DFT results

Formula, Space group, Theory, Remark, Formation energy referenced to the Cmc21 phases of Ba₂MgAs₂ and Sr₂MgAs₂ [meV per atom]
BaSrMgAs2, Cm, HSE, doubtful: it includes the strain energy of another functional's geometry, 7.452